DFT (r2SCAN) predicts that a •Al≡N3 dangling bond with an added H, near the interface of Si3N4 on polar-face Al0.25Ga0.75N (depth 0.7 Å in Al0.25Ga0.75N from interface 1 between metal-polar (0001) Al0.25Ga0.75N and Si3N4) (remark: one site in one model; a lower structure may be missing; not checked against measurements) has a passivation reaction energy E_r (products minus reactants) using H2 molecules as the reference, with the Fermi level halfway between the Al0.25Ga0.75N band edges of -0.24 eV.